Calculated properties

alpha-GaN, substitutional F on the N site paired with substitutional Sn on the Ga site, q = +1, point group C1, approximately Cs by PBEsol at r²SCAN's lattice -> interatomic distance d_F–Ga from the defect F, averaged over 2 adjacent Ga atoms 2.039 angstrom